Simulation summary

With r²SCAN, we obtain for Y2AsSe (I41/amd) an EFG V<sub>zz</sub> (Se) of 2.03 ×10²¹ V/m² and an EFG asymmetry (Se) of 0.00. With r²SCAN, we obtain for orthorhombic Mn<sub>4</sub>Pd<sub>5</sub>Cu (Pmmm, No. 47) an EFG V<sub>zz</sub> (Cu) of 1.60 ×10²¹ V/m², an EFG asymmetry (Cu) of 0.56, an absolute value of the nuclear quadrupole coupling constant of copper of 8.49 MHz and a highest Cu NQR frequency of 4.46 MHz.